Simulation summary

At the ωB97M-V/SMD//B3LYP-D4 level, the aqueous cleavage of the Si-N bond of Si(NH2)3-NHSiH3 (a cluster model of silicon nitride) by HF with H3PO4 (3 further explicit waters, etchant at 1 mol/L, its parts already together, associative path) (remark: this method missed its lab check) shows a Gibbs energy of the third transition state relative to the separated reactants (Si-O forms and H transfer, 25 °C) of -46.2 kJ/mol, a Gibbs energy of the third intermediate relative to the separated reactants (adduct, 25 °C) of -129.1 kJ/mol and a Gibbs energy of the fourth transition state relative to the separated reactants (H transfer, 25 °C) of -111.6 kJ/mol.

At the LC-ωPBE-D3(BJ)/SMD//B3LYP-D4 level, Ga-As bond breaking by HCl(aq) in GaAs modeled as a Ga(OH)₂(H₂O)-AsH₂ cluster (1 M pre-complexed etchant, +3 explicit H2O, new metal-ligand bond forms first) (remark: this method missed its lab check; in ωB97M-V/SMD it lies below a neighboring minimum, so is no barrier from that side; includes the metal's uptake of water; the metal may hold too few waters) shows a Gibbs energy of the third transition state relative to the separated reactants (Ga-As breaks, 25 °C) of -23.4 kJ/mol.

At the ωB97M-V/SMD//B3LYP-D4 level, Ta-O bond breaking by HF₂⁻(aq) in Ta₂O₅ modeled as a TaO(OH)₂-OTaO(OH)₂ cluster (no added explicit water, 1 mol L⁻¹ etchant, pathway initiated by coordination of the incoming group at the metal) (remark: this method missed its lab check; no saddle was found, so a constrained structure stands in for it; includes the metal's uptake of water; the metal may hold too few waters; with so few waters the separated reactants lie too high, so the etchant seems too reactive; forms with a further bridge, which can be much lower, were left out) shows a Gibbs energy of the third transition state relative to the separated reactants (Ta-O breaks, 25 °C) of -63.5 kJ/mol.

At the r2SCAN-D4/SMD//B3LYP-D4 level, acid hydrolysis of the Ge–O bond in Ge(OH)₃-OSiH₃ (a cluster model of SiGe oxide) with aqueous H₃O⁺ (4 added explicit waters, c(etchant) = 1 mol/L, along the associative path) (remark: this method missed its lab check; in ωB97M-V/SMD it lies below a neighboring minimum, so is no barrier from that side; probably too high, as the hydronium must stay beside the bond) shows a Gibbs energy of the third transition state relative to the separated reactants (H transfer, 25 °C) of 38.1 kJ/mol and a Gibbs energy of the fourth transition state relative to the separated reactants (Ge-O breaks, 25 °C) of 45.6 kJ/mol.

According to ωB97M-V/C-PCM//B3LYP-D4, the cleavage of the Si–N bond of the silicon nitride cluster model SiF₃-NHSiF₃ by HF in aqueous solution (3 added explicit waters, c(etchant) = 1 mol/L, along the associative path) (remark: this method missed its lab check; in ωB97M-V/SMD it lies below a neighboring minimum, so is no barrier from that side) has a Gibbs energy of the third transition state relative to the separated reactants (H transfer, 25 °C) of 14.8 kJ/mol.

At the DLPNO-CCSD(T)/CBS//B3LYP-D4 plus ωB97M-V/SMD solvation level, neutral aqueous hydrolysis of SiF₃–NHBH₂ (a cluster mimicking SiBN) at the Si–N bond (microsolvated by 3 additional waters, in pure water, associative channel) (remark: this method missed its lab check; in ωB97M-V/SMD it lies below a neighboring minimum, so is no barrier from that side) shows a Gibbs energy of the third transition state relative to the separated reactants (Si-N breaks, 25 °C) of 18.6 kJ/mol.

According to LC-ωPBE-D3(BJ)/SMD//B3LYP-D4, the aqueous cleavage of the Si-O bond of SiF3-OSiH3 (a cluster model of SiO2) by HF2⁻ (6 further explicit waters, etchant at 1 mol/L, associative path) (remark: this method missed its lab check; in ωB97M-V/SMD it lies below a neighboring minimum, so is no barrier from that side) has a Gibbs energy of the third transition state relative to the separated reactants (H transfer, 25 °C) of -37.8 kJ/mol.

At the LC-ωPBE-D3(BJ)/SMD//B3LYP-D4 level, Si(OH)₃–GeH₃ + H₃O⁺(aq) (Si–Ge acid hydrolysis, SiGe cluster model) (3 added explicit waters, c(etchant) = 1 mol/L, along the associative path) (remark: this method missed its lab check; in ωB97M-V/SMD it lies below a neighboring minimum, so is no barrier from that side; probably too high, as the hydronium must stay beside the bond) shows a Gibbs energy of the third transition state relative to the separated reactants (3 H transfers, 25 °C) of 112.1 kJ/mol.

According to r2SCAN-D4/SMD//B3LYP-D4, the aqueous cleavage of the Si-O bond of Si(OSiH3)(OH)2-OSiH3 (a cluster model of SiO2) by H3PO4 with H3O⁺ (3 further explicit waters, etchant at 1 mol/L, its parts already together, associative path) (remark: this method missed its lab check; in ωB97M-V/SMD it lies below a neighboring minimum, so is no barrier from that side) has a Gibbs energy of the third transition state relative to the separated reactants (Si-O breaks, 25 °C) of 73.9 kJ/mol.

According to ωB97M-V/C-PCM//B3LYP-D4, Hf-O bond breaking by HF(aq) in HfO₂ modeled as a Hf(OH)₃-OHf(OH)₃ cluster (no added explicit water, 1 mol L⁻¹ etchant, pathway initiated by coordination of the incoming group at the metal) (remark: this method missed its lab check; in ωB97M-V/SMD it lies below a neighboring minimum, so is no barrier from that side; includes the metal's uptake of water; the metal may hold too few waters; forms with a further bridge, which can be much lower, were left out) has a Gibbs energy of the third transition state relative to the separated reactants (Hf-O breaks, 25 °C) of -14.3 kJ/mol.

At the ωB97M-V/C-PCM//B3LYP-D4 level, the aqueous cleavage of the Y-O bond of YF2(H2O)-OY(OH)2(H2O) (a cluster model of Y2O3) by F⁻ (3 further explicit waters, etchant at 1 mol/L, a path on which the metal first binds the new group) (remark: this method missed its lab check; in ωB97M-V/SMD it lies below a neighboring minimum, so is no barrier from that side; includes the metal's uptake of water; the metal may hold too few waters; forms with a further bridge, which can be much lower, were left out) shows a Gibbs energy of the third transition state relative to the separated reactants (Y-O breaks, 25 °C) of -124.7 kJ/mol.